Computed values

Li2ZrTeO6 [R3]
functional: DFT-r2SCAN
highest phonon frequency: 835 cm-1
highest longitudinal phonon frequency at gamma: 831 cm-1
mean phonon frequency: 389 cm-1
Debye temperature of the mean phonon frequency: 745 K
widest phonon gap: 110 cm-1
zero point energy: 72.3 meV/atom

Al1 Mn1 Nd3 S7 [P6_3]
functional: DFT-r2SCAN
highest phonon frequency: 492 cm-1
highest longitudinal phonon frequency at gamma: 491 cm-1
mean phonon frequency: 203 cm-1
Debye temperature of the mean phonon frequency: 390 K
widest phonon gap: 66 cm-1
zero point energy: 37.8 meV/atom

monoclinic ThC$_{2}$
functional: DFT-r2SCAN
highest phonon frequency: 1552 cm-1
mean phonon frequency: 412 cm-1
Debye temperature of the mean phonon frequency: 790 K
widest phonon gap: 875 cm-1
zero point energy: 76.6 meV/atom
isochoric specific heat at 298 K: 0.218 J/(g K)

BiCu$_{2}$O$_{4}$ [Fddd]
functional: DFT-r2SCAN
remark: has imaginary modes; may be too low, without LO-TO splitting
highest phonon frequency: 610 cm-1